CdCl2-type CoCl2 [R-3m], sheet, 2 layers / PBE+U / highest spin moment of any atom: 2.654 μB
HfZrSe₄, neutral vacancy on the Zr sublattice in a sheet, 24-atom supercell / r2SCAN / highest spin moment of any atom: 0.283 μB